First-principles data

Task: estimate the r2SCAN on HSE06 geometries result for Au incorporated on the Al sublattice in α-aluminum(III) oxide [R-3c, rhombohedral] (0 charge state, S = 1, near-C3 symmetry).
Answer: N↑ − N↓ summed over all Al atoms 0.00 electrons, N↑ − N↓ summed over all Au atoms 0.93 electrons and N↑ − N↓ summed over all O atoms 1.07 electrons